Task: estimate the DFT-LDA result for the (010) surface of LaYO3 [P21/m] (7.5 Å film).
Answer: mean distance to the nearest neighbour 2.203 Å, distance between the film's outermost nuclei 5.966 Å and shortest distance between two atoms 2.080 Å

Task: estimate the DFT (PBE) result for the (100) La4N2Se3 surface [Pnnm] (14.4-Å-thick slab).
Answer: mean distance to the nearest neighbour 2.547 Å, distance between the film's outermost nuclei 13.89 Å and shortest distance between two atoms 2.261 Å

Task: estimate the r2SCAN meta-GGA result for the (010) In4AlSb5 surface [Cm] (9.1-Å-thick slab).
Answer: mean distance to the nearest neighbour 2.762 Å, distance between the film's outermost nuclei 7.587 Å and shortest distance between two atoms 2.652 Å

Task: estimate the PBE+D3(BJ) result for a two-dimensional (2D) nanosheet of CdHgBr4 [C2/m] (N = 2 layers).
Answer: mean distance to the nearest neighbour 2.810 Å, height between the outermost atoms 9.536 Å and mean spacing of the layers 6.326 Å

Task: estimate the DFT-LDA result for the (001) face of Mn (manganese) [P4132] (5.9-Å-thick slab) (remark: doubtful).
Answer: mean distance to the nearest neighbour 2.196 Å, distance between the film's outermost nuclei 5.019 Å and shortest distance between two atoms 2.096 Å

Q: What does DFT-LDA give for the (110) VFeCoAl surface [F-43m] (4.0-Å-thick slab)?
A: The mean distance to the nearest neighbour is 2.242 Å, the distance between the film's outermost nuclei is 2.452 Å and the shortest distance between two atoms is 2.148 Å.

Task: estimate the DFT (PBE) result for the (010) alpha-Bi2Pd surface [C2/m] (8.7-Å-thick slab).
Answer: mean distance to the nearest neighbour 2.794 Å, distance between the film's outermost nuclei 6.749 Å and shortest distance between two atoms 2.762 Å

Task: estimate the DFT (PBEsol) result for the (010) InGa3AsPSb2 surface [Cm] (6.3-Å-thick slab).
Answer: mean distance to the nearest neighbour 2.473 Å, distance between the film's outermost nuclei 4.914 Å and shortest distance between two atoms 2.332 Å

Q: What does DFT (PBEsol) give for the (001) Ta2NbC3 surface [Immm] (18.9-Å-thick slab)?
A: The mean distance to the nearest neighbour is 2.186 Å, the distance between the film's outermost nuclei is 17.34 Å and the shortest distance between two atoms is 2.080 Å.

Q: What does PBE+D3(BJ) give for a two-dimensional (2D) nanosheet of Ga2SeS [P-3m1] (1-layer-thick film)?
A: The mean distance to the nearest neighbour is 2.420 Å, the height between the outermost atoms is 4.750 Å and the lattice constant a is 3.692 Å.

Task: estimate the PBE+D3(BJ) result for a two-dimensional (2D) nanosheet of VPtSSe3 [Pm] (N = 2 layers).
Answer: mean distance to the nearest neighbour 2.420 Å, height between the outermost atoms 8.844 Å and mean spacing of the layers 5.621 Å

Q: What does DFT (PBE) give for the (100) In4S5Se surface [C2] (14.6-Å-thick slab)?
A: The mean distance to the nearest neighbour is 2.572 Å, the distance between the film's outermost nuclei is 12.84 Å and the shortest distance between two atoms is 2.503 Å.

Q: What does rev-vdW-DF2 give for a two-dimensional (2D) nanosheet of FeAlO2Cl2 [Pmm2] (N = 2 layers) (remark: not the ground state)?
A: The mean distance to the nearest neighbour is 2.039 Å, the height between the outermost atoms is 12.96 Å and the mean spacing of the layers is 7.839 Å.

Task: estimate the PBE+D3(BJ) result for a sheet of Sb2OS2 [P4/nmm] (1 layer).
Answer: mean distance to the nearest neighbour 2.419 Å, height between the outermost atoms 10.45 Å and lattice constant a 3.826 Å

Task: estimate the r2SCAN+D3(BJ) result for a two-dimensional (2D) nanosheet of SnSSe [Cm] (1-layer-thick film).
Answer: mean distance to the nearest neighbour 2.615 Å, height between the outermost atoms 3.269 Å, lattice constant a 3.741 Å and lattice constant b 19.39 Å

Task: estimate the r2SCAN meta-GGA result for the (11-20) surface of Ca2N [R-3m] (5.3 Å film).
Answer: mean distance to the nearest neighbour 2.247 Å, distance between the film's outermost nuclei 3.498 Å and shortest distance between two atoms 2.192 Å

Q: What does DFT (PBE) give for the (010) face of Ga (gallium) [Cmce] (11.6-Å-thick slab)?
A: The mean distance to the nearest neighbour is 2.648 Å, the distance between the film's outermost nuclei is 9.654 Å and the shortest distance between two atoms is 2.598 Å.

Task: estimate the DFT (PBE) result for the (11-20) surface of wurtzite InN [P63mc] (7.1 Å film).
Answer: mean distance to the nearest neighbour 2.123 Å, distance between the film's outermost nuclei 5.465 Å and shortest distance between two atoms 2.086 Å

Q: What does DFT (PBEsol) give for the (010) NbWMo surface [Fmm2] (4.5-Å-thick slab)?
A: The mean distance to the nearest neighbour is 2.598 Å, the distance between the film's outermost nuclei is 2.320 Å and the shortest distance between two atoms is 2.526 Å.

Q: What does DFT (PBEsol) give for the (001) HfZr2N3 surface [Immm] (14.4-Å-thick slab)?
A: The mean distance to the nearest neighbour is 2.206 Å, the distance between the film's outermost nuclei is 12.61 Å and the shortest distance between two atoms is 2.139 Å.

Q: What does DFT (PBEsol) give for the (11-20) surface of Tl3AsSe3 [R3m] (14.7 Å film)?
A: The mean distance to the nearest neighbour is 2.676 Å, the distance between the film's outermost nuclei is 13.52 Å and the shortest distance between two atoms is 2.379 Å.

Task: estimate the DFT (PBE) result for the (010) face of TiSiO4 (titanium orthosilicate) [Cmmm] (6.4-Å-thick slab).
Answer: mean distance to the nearest neighbour 1.794 Å, distance between the film's outermost nuclei 5.729 Å and shortest distance between two atoms 1.692 Å

Task: estimate the DFT (PBE) result for the (100) Cu2ZnPbS4 surface [I-4] (11.1-Å-thick slab).
Answer: mean distance to the nearest neighbour 2.290 Å, distance between the film's outermost nuclei 11.05 Å and shortest distance between two atoms 2.124 Å

Q: What does DFT (PBE) give for a (0001)-cut slab of GaP (gallium phosphide) (~13 Å thick, outermost Ga replaced by In)?
A: The mean distance to the nearest neighbour is 2.347 Å, the height between the outermost atoms is 11.32 Å and the distance from a replaced site to the nearest atom of the rest of the film is 2.603 Å.

Q: What does DFT (PBEsol) give for the (11-20) In2Al3Sb5 surface [R3m] (8.9-Å-thick slab)?
A: The mean distance to the nearest neighbour is 2.689 Å, the distance between the film's outermost nuclei is 7.643 Å and the shortest distance between two atoms is 2.646 Å.

Task: estimate the DFT (PBEsol) result for the (100) BAl2As2Sb surface [Imm2] (7.8-Å-thick slab).
Answer: mean distance to the nearest neighbour 2.227 Å, distance between the film's outermost nuclei 6.264 Å and shortest distance between two atoms 2.027 Å

Q: What does DFT (PBEsol) give for the (110) InAlGaAs3 surface [C2221] (11.0-Å-thick slab)?
A: The mean distance to the nearest neighbour is 2.532 Å, the distance between the film's outermost nuclei is 9.938 Å and the shortest distance between two atoms is 2.447 Å.

Task: estimate the DFT (PBE) result for the (100) WPt3 surface [I4/mmm] (9.8-Å-thick slab).
Answer: mean distance to the nearest neighbour 2.693 Å, distance between the film's outermost nuclei 7.844 Å and shortest distance between two atoms 2.609 Å

Q: What does DFT (PBEsol) give for the (11-20) Zn2STe surface [R3m] (8.1-Å-thick slab)?
A: The mean distance to the nearest neighbour is 2.358 Å, the distance between the film's outermost nuclei is 7.007 Å and the shortest distance between two atoms is 2.260 Å.

Q: What does DFT (PBEsol) give for the (010) AlBNAs surface [Cm] (5.3-Å-thick slab)?
A: The mean distance to the nearest neighbour is 1.642 Å, the distance between the film's outermost nuclei is 5.457 Å and the shortest distance between two atoms is 1.330 Å.

Q: What does DFT (PBE) give for the (010) surface of HfZrO4 [Pc] (10.1 Å film)?
A: The mean distance to the nearest neighbour is 2.065 Å, the distance between the film's outermost nuclei is 9.366 Å and the shortest distance between two atoms is 1.961 Å.

Q: What does DFT (PBEsol) give for the (11-20) ScTaC2 surface [R-3m] (6.3-Å-thick slab)?
A: The mean distance to the nearest neighbour is 2.093 Å, the distance between the film's outermost nuclei is 4.703 Å and the shortest distance between two atoms is 2.029 Å.